Computed values

According to HSE06 on r2SCAN geometries, an H atom (neighbours Ga at 1.61 Å (which has 3 O), In at 2.25 Å (5 O); nearest O at 2.68 and 2.69 Å; H at 2.23 Å) at an O vacancy holding two H (charge 0; as two H on metals; the missing O was bonded to 2 In and 1 Ga; nearest metals Ga at 1.8 Å, In at 2.3 Å, In at 2.4 Å, Ga at 3.2 Å and Ga at 3.4 Å) in amorphous InGaZnO4 of low density (5.24 g/cm³) (remark: such values missed their lab check, which had only other elements; a learned potential made the glass) has an electric quadrupole coupling constant C_Q of the ²H nucleus of 0.072 MHz and an asymmetry ηQ of the quadrupole coupling tensor of 0.14.